With r2SCAN, we obtain for LaGa2Al2 (space group I4/mmm, no. 139) a ρ (I ∥ a) at 300 K of 25 μΩ-cm and a resistivity ρc at T = 300 K of 16 μΩ-cm.